| compound | system | method | remark | result |
|---|---|---|---|---|
| La,Nb-codoped polar orthorhombic ZrO2 (Pca2₁) with 6.25% La and 6.25% Nb on the cation sites | polar-phase (001) in-plane lattice, ε_∥ = -2%, this phase in its lowest-energy epitaxial orientation, single quasirandom Zr28La2Nb2O64 supercell | r2SCAN+rVV10 | - | mean Bader net atomic charge on lanthanum 2.15 e; mean Bader net atomic charge on zirconium 2.69 e; mean Bader net atomic charge on niobium 2.87 e; mean Bader net atomic charge on oxygen -1.33 e |
| elementary step CH3CH(CH2)CH3* → CH3C(CH2)CH3* + H* on the Al-terminated (110) surface of Al3Ta at a preadsorbed Al coverage of 17.2 nm⁻² | in-plane cell area 1.4 nm² | rev-vdW-DF2 | this method missed its lab check on clean surfaces' barriers; the surface itself rearranges | E_a from the adsorbed reactant 1.06 eV |